bare (-111) surface of monoclinic HfO2, Cl atom (bonded to Hf of the surface) of the adsorbed product of the step SiCl3* → SiCl2* + Cl* (earlier: Si2Cl6 dissociates at its bond to SiCl3; SiCl3 = trichlorosilyl), coverage 0.76 per nm² by PBEsol ΔSCF on r²SCAN+rVV10 geometries (remark: not checked against measurements; the product may have lower forms) => Cl 2p3/2 BE shift (reference: Cl attached to Si in Si2Cl6 vapor) -3.29 eV